compound, symmetry, system, theory, result
antifluorite lithium sulphide, "Fm-3m, cubic", -, GGA-PBE, "frequency of the lowest Γ-point optical mode (negative values denote imaginary frequencies) 319.2 cm-1; average ε_∞ 3.874; n_avg (long-wavelength limit, mean over directions) 1.968; birefringence (n_e − n_o) 0.000"
TaNbW2Si8, Cmmm, Cmmm order with 50% unlike pairs, GGA-PBEsol, ΔE_f -0.49 eV atom⁻¹